| formula | case | theory | remark | result |
|---|---|---|---|---|
| Si(100)-(2×1), with one H on each dimer atom | band of the bend of CH bonded to two C and Hf (the 5th highest in wavenumber of 6 such; 2 modes per cell) at the reacting site after the step Si-H* + HfCp(NMe2)3 → Si-Hf(C5H5)(NMe2)2* + HNMe2, 1.2 nm² cell | r²SCAN+rVV10 | the product may have lower forms | harmonic vibrational frequency of the band's lowest mode 903 1/cm; highest harmonic normal-mode frequency within the band 909 1/cm |
| amorphous SiO2 with 4.1 Si-CH3 per nm² | band of the Si-C stretch of CH3 bonded to Si (mixed with the motion of the slab's own bonds; 4 modes per cell), 1.5 nm² cell | r²SCAN+rVV10 | such values missed their lab check in r2SCAN+rVV10; one small patch, and a learned potential made the glass; less sure, as it couples to atoms that were held | harmonic vibrational frequency of the band's lowest mode 760 1/cm; highest harmonic normal-mode frequency within the band 784 1/cm; harmonic IR band position for out-of-plane polarization 780 1/cm; harmonic vibrational wavenumber for polarisation in the surface plane 774 1/cm |